First-principles data

Calculations on As on Ge's site next to a vacancy of Ge in diamond-cubic Ge in Fd-3m (net spin 1 μB at charge 0 and 0 μB at charge -1) with DD-r2SCAN (remark: the spin is unsure; depends on the cell's size; such values missed their lab check) yield a classical (Franck-Condon) emission energy for radiative electron capture at charge 0 of 0.45 eV, a vertical optical transition energy for electron ionization at q = -1 of 0.59 eV, a classical (Franck-Condon) emission energy for radiative hole capture at charge -1 of 0.11 eV and a vertical optical transition energy for hole ionization at q = 0 of 0.25 eV.